{"compound": "bare Co(0001)", "system": "C atom (in C4O4W; bonded to O and W, and to 2 Co of the surface) of the adsorbed product of the step W(CO)5* → W(CO)4* + CO* (earlier: W(CO)6 dissociates at its bond to CO), coverage 1.19 per nm²", "method": "RPBE ΔSCF on r²SCAN+rVV10 geometries", "remark": "its lab check passed, but had no case like this; the product may have lower forms", "core-level C 1s binding energy (from the Fermi level, calibrated to one measured line) [eV]": 285.05}
{"compound": "gallium arsenide (GaAs)", "system": "Pt(i), lowest-energy state along the hop path", "method": "GGA-PBEsol", "remark": "the same calculation in r2SCAN missed its lab check", "relaxation volume (charge 0) [Å³]": 16.9}
{"compound": "Mn(CO)4⁻ formation through loss of neutral SiH3 in DEA to gaseous Mn(SiH3)(CO)4", "method": "ωB97M-V//ωB97X-D3(BJ)", "remark": "not checked against measurements; far from the other functionals", "thermochemical threshold energy at 0 K [eV]": 0.71}
{"compound": "a-In–Ga–Zn–O with cation ratio In:Ga:Zn = 3:2:1", "system": "O atom (neighbours Ga at 1.83 Å (which has 4 O), Zn at 2.06 Å (4 O), In at 2.14 Å (5 O), Zn at 2.16 Å (5 O); 2.58 Å from the defect) at an O vacancy (charge +2; the missing O was bonded to 2 In and 1 Ga; nearest metals In at 2.2 Å, Ga at 2.3 Å, In at 2.6 Å, In at 3.0 Å and Ga at 3.4 Å)", "method": "r²SCAN with a full core hole", "remark": "such values missed their lab check; a learned potential made the glass", "shift of the onset of the O K-edge absorption (relative to the same atom without the defect) [eV]": -0.44, "shift of the centroid of the O K-edge absorption (relative to the same atom without the defect) [eV]": -0.26}
{"compound": "rhodium aluminide (RhAl)", "space_group": "Pm3̄m", "system": "bismuth at the aluminum position", "method": "r²SCAN", "remark": "not checked against measurements", "solution energy (against bulk Bi and bulk Al) [eV]": 5.25}
{"compound": "lone Si ad-atom on Cu(110)", "method": "transition-state theory on r²SCAN+rVV10", "remark": "this method missed its lab check on barriers", "rate per path of hopping in the easiest direction (25 °C) [s⁻¹]": 1e+07, "rate per path of hopping in the easiest direction (100 °C) [s⁻¹]": 1.4e+08, "rate per path of hopping in the easiest direction (250 °C) [s⁻¹]": 2.7e+09, "rate per path of hopping in the easiest direction (400 °C) [s⁻¹]": 1.4e+10}
{"compound": "BH2 on Ru(10-15) + 2.4 Me-amd/nm² precoverage", "system": "1.69 nm² cell, Me-amd: N,N'-dimethylacetamidinate", "method": "RPBE//rev-vdW-DF2", "remark": "the same calculation in rev-vdW-DF2 missed its lab check on clean surfaces", "formation energy (against BH3(g) and H2(g)) [eV]": -1.50}
{"compound": "gaseous NbH5", "system": "name: niobium pentahydride", "method": "G0W0@ωB97X-D3(BJ)//ωB97X-D3(BJ)", "remark": "not checked against measurements", "binding energy of occupied level 1 (counted from the highest, with levels of like energy grouped) [eV]": 11.3, "binding energy of occupied level 2 (counted from the highest, with levels of like energy grouped) [eV]": 11.5, "binding energy of occupied level 3 (counted from the highest, with levels of like energy grouped) [eV]": 11.5, "binding energy of occupied level 4 (counted from the highest, with levels of like energy grouped) [eV]": 12.8}
{"compound": "clean TiN(100) surface", "system": "surface Ti atom (bonded to 5 N, and to Si of the adsorbate; 0.1 Å below the adsorbate-free surface's top heavy atom) beside reacted SiMeCl3 (split into CH3Cl2Si (on Ti) and Cl (on Ti)), adsorbate coverage of 0.86 per nm²", "method": "RPBE ΔSCF on r²SCAN+rVV10 geometries", "remark": "its lab check passed, but had no case like this; its calibration, in a metal, may not carry over; other products may be lower", "core-level Ti 2p3/2 binding energy (from the Fermi level, calibrated to one measured line) [eV]": 454.75}
{"compound": "the first transition state in the aqueous oxidation of the Si-Ge bond of Si(GeH3)(OH)F-GeH3 (a cluster model of SiGe) by HO2⁻", "system": "3 further explicit waters, etchant at 1 mol/L, multistep oxidation; at this point: Si-O forms and 2 H transfers", "method": "B3LYP-D4/C-PCM", "Si-Ge distance (bond to the leaving group) [Å]": 2.398, "magnitude of the imaginary frequency [cm-1]": 346, "Si-O distance (forming bond) [Å]": 2.100, "angle between the forming bond and the bond to the leaving group [degrees]": 87}
{"compound": "vapor-phase conversion of In(CH3)3 to In(N(CH3)2)(CH3)2 by protonolysis with HN(CH3)2 (byproduct CH4)", "method": "ωB97X-D3(BJ)", "In-N distance (new bond in the first product) [Å]": 2.02, "In-N Mayer bond order (new bond in the first product)": 0.99, "Hirshfeld charge on the In in the first product [e]": 0.60, "H-C distance (new bond in the second product) [Å]": 1.10, "H-C Mayer bond order (new bond in the second product)": 1.00}
{"compound": "CH3O(ads) → HCHO(ads) + H(ads) on Al/Cu-terminated θ-CuAl2(101)", "method": "r²SCAN+rVV10//rev-vdW-DF2", "remark": "the same calculation in rev-vdW-DF2 missed its lab check", "activation barrier from the adsorbed reactant [eV]": 1.61}